formula, symmetry, system, functional, remark, result
FePt5, C2/m, -, MS-PBEl, doubtful: it includes the strain energy of another functional's geometry, E_form -0.17 eV per atom
monoclinic ordered Hf0.5Ti0.5MoN, Pm, +2.25% shear strain between [001] and [010], r2SCAN meta-GGA, -, average DOS within approximately ±0.2 eV of the Fermi level 0.428 states/eV per atom; strain-induced change in total energy 3.269 meV atom⁻¹; shear stress 3.655 GPa
LiAuH2, R-3m, -, GW (G0W0 from r²SCAN), -, theoretical band gap 0.92 eV
Hf2TiGe, Cmcm, -, r2SCAN meta-GGA, -, volume per atom 18.5 Å³ per atom
rhombohedral C4F6, R-3m, -, HSE06+D3(BJ), -, theoretical band gap 7.81 eV
ZrTiVN3, P3m1, -3% biaxial strain in the (11-20) plane, r2SCAN meta-GGA, -, lattice parameter a 3.020 Å; c-axis length 7.196 Å; ρ_calc 6.601 g cm⁻³; average nearest-neighbor distance 2.070 Å; shortest Zr–X distance (X in the first shell) 2.173 Å; d_max from Zr to its first coordination shell 2.243 Å
tetragonal ordered Nb3Mo0.25W0.75, I4/mmm, +1% biaxial strain in the (001) plane, MACE-MPA-0 (machine-learned potential), -, strain-induced change in total energy 4.014 meV atom⁻¹; average in-plane stress (tensile positive) 3.599 GPa
PtRh4, I4/m, -, DFT (PBEsol), -, theoretical band gap 0.00 eV